{"formula": "monoclinic Pt₂Ba₃As₄", "sg": "C2/m", "xc": "r2SCAN+rVV10", "real dielectric function ε_1(633 nm)": 6.1, "imaginary relative permittivity (2nk) at 633 nm": 17}
{"formula": "BaZnSn", "sg": "P63/mmc", "xc": "r2SCAN meta-GGA", "remark": "metallic, and in good metals electrons carry most of the heat", "electronic part of the thermal conductivity at 300 K derived from the electrical resistivity via the W–F law [W/m·K]": 9.7, "B/G ratio": 1.36, "longitudinal sound velocity [km/s]": 3.74, "shear-wave speed c_s [km/s]": 2.28, "mean sound velocity v_m [km/s]": 2.52, "Debye characteristic temperature [K]": 237, "lower limit of lattice thermal conductivity [W/m·K]": 0.46}
{"formula": "orthorhombic ZnAu₅Sc₆", "sg": "Cmmm", "xc": "r2SCAN meta-GGA", "N(E_F) [per eV per atom]": 0.58}
{"formula": "K3Tb2DyO6", "sg": "C2/m", "xc": "r2SCAN meta-GGA", "ΔE_f [eV/atom]": -3.02}
{"formula": "orthorhombic Al₆Ga₂Co", "sg": "Immm", "xc": "r2SCAN meta-GGA", "Co 3d orbital occupancy per atom": 8.1, "DOS-weighted average of E − E_F over occupied Co 3d states [eV]": -1.97, "Ga 4s orbital occupancy per atom": 1.0, "DOS-weighted average of E − E_F over occupied Ga 4s states [eV]": -7.20, "Ga 4p orbital occupancy per atom": 2.6, "DOS-weighted average of E − E_F over occupied Ga 4p states [eV]": -3.59}
{"formula": "monoclinic ThKF₅", "sg": "C2/c", "xc": "r2SCAN meta-GGA", "mean atomic volume [A^3/atom]": 16.5}
{"formula": "rhombohedral SnTiMg₂O₆", "sg": "R3", "xc": "r2SCAN meta-GGA", "ΔE_f [eV/atom]": -2.75}
{"formula": "trigonal V₃HfC₂As₂", "sg": "P3m1", "xc": "r2SCAN meta-GGA", "average Bader volume of Hf [Å^3]": 12.1, "average Bader volume of V [Å^3]": 8.8, "average Bader volume of C [Å^3]": 12.0, "average Bader volume of As [Å^3]": 19.5}
{"formula": "Ag3Al5", "sg": "C2/m", "xc": "r2SCAN meta-GGA", "elastic stiffness C44 [GPa]": 43.3, "elastic stiffness C55 [GPa]": 33.5, "elastic stiffness C66 [GPa]": 18.4, "elastic stiffness C15 [GPa]": 3.8, "elastic stiffness C25 [GPa]": -11.5, "elastic stiffness C35 [GPa]": -12.5}
{"formula": "hexagonal Al₃Cu₂PdSc₃", "sg": "P-62m", "xc": "r2SCAN meta-GGA", "nearest-neighbour Pd–Al distance [Å]": 2.55, "nearest-neighbour Cu–Al distance [Å]": 2.63, "nearest-neighbour Sc–Cu distance [Å]": 2.77}
{"formula": "BaNd2CuO5", "sg": "P4/mbm", "xc": "r2SCAN meta-GGA", "valence-band effective DOS at 300 K [per cm³]": 5.3e+20, "spacing between the uppermost valence band and the next one of like spin [eV]": 0.00, "absolute VBM↑–VBM↓ separation [eV]": 0.88}
{"formula": "cubic AuAg₄Ca", "sg": "F-43m", "xc": "r2SCAN meta-GGA", "interband part of Im ε(ω) at a photon energy of 0.5 eV": 38, "interband part of Im ε(ω) at a photon energy of 0.75 eV": 43, "interband part of Im ε(ω) at a photon energy of 1 eV": 42, "interband part of Im ε(ω) at a photon energy of 1.25 eV": 28, "interband part of Im ε(ω) at a photon energy of 1.5 eV": 19, "interband part of Im ε(ω) at a photon energy of 2 eV": 9.0}
{"formula": "Cs6ZnS4", "sg": "P63mc", "xc": "r2SCAN with spin–orbit coupling", "r2SCAN band gap with spin-orbit coupling [eV]": 2.12}
{"formula": "orthorhombic NiNbB₂", "sg": "Pnma", "xc": "r2SCAN meta-GGA", "interband part of Im ε(ω) at a photon energy of 0.5 eV": 54, "interband part of Im ε(ω) at a photon energy of 0.75 eV": 32, "interband part of Im ε(ω) at a photon energy of 1 eV": 24, "interband part of Im ε(ω) at a photon energy of 1.25 eV": 26, "interband part of Im ε(ω) at a photon energy of 1.5 eV": 26, "interband part of Im ε(ω) at a photon energy of 2 eV": 19}
{"formula": "trigonal Sc₄CSb₂N", "sg": "P-3m1", "xc": "r2SCAN meta-GGA", "Sc 3d orbital occupancy per atom": 1.8, "DOS-weighted average of E − E_F over occupied Sc 3d states [eV]": -2.71, "C 2p orbital occupancy per atom": 3.5, "DOS-weighted average of E − E_F over occupied C 2p states [eV]": -2.36, "Sb 5s orbital occupancy per atom": 1.7, "DOS-weighted average of E − E_F over occupied Sb 5s states [eV]": -9.92}
{"formula": "CsCl-type CeP", "xc": "HSE06 hybrid DFT", "calculated electronic band gap [eV]": 0.00}
{"formula": "orthorhombic Zr₆FeBr₁₄", "sg": "Cmce", "xc": "r2SCAN+rVV10", "elastic stiffness C44 [GPa]": 22.0, "elastic stiffness C55 [GPa]": 19.8, "elastic stiffness C66 [GPa]": 11.7}
{"formula": "tetragonal Ga₁₂CuMg₃", "sg": "P4/mmm", "xc": "r2SCAN meta-GGA", "copper 3d density of states at the Fermi energy per eV per copper atom": 0.12, "gallium 4s density of states at the Fermi energy per eV per gallium atom": 0.13, "gallium 4p density of states at the Fermi energy per eV per gallium atom": 0.28}
{"formula": "monoclinic C₄H₈AgNO₄S₂", "sg": "P2₁/c", "xc": "r2SCAN+rVV10", "energy separation between the two highest valence bands [eV]": 0.00}
{"formula": "monoclinic ZrCaK₂Se₄", "sg": "P2/m", "xc": "r2SCAN+rVV10", "mean atomic volume [A^3/atom]": 27.5}
{"formula": "K2Li3F5", "sg": "Amm2", "xc": "HSE06 hybrid DFT", "calculated direct band gap [eV]": 8.62, "calculated energy gap including spin-orbit interaction [eV]": 8.61}
{"formula": "rhombohedral NiS₂O₆", "sg": "R3", "xc": "r2SCAN+U+rVV10", "Weiss temperature [K]": -15}
{"formula": "tetragonal ZnAu₅Sc₄", "sg": "P4/mmm", "xc": "r2SCAN meta-GGA", "CIELAB lightness L*": 76, "a*": -4, "CIELAB b*": 11, "CIE 1976 a,b chroma": 12}
{"formula": "KCoP3O9", "sg": "P-6c2", "xc": "r2SCAN+U", "K 3p orbital occupancy per atom": 6.0, "K 3p-band center vs. VBM (occupied states) [eV]": -11.64, "Co 3d orbital occupancy per atom": 7.1, "Co 3d-band center vs. VBM (occupied states) [eV]": -2.12, "P 3p orbital occupancy per atom": 1.1, "P 3p-band center vs. VBM (occupied states) [eV]": -6.82}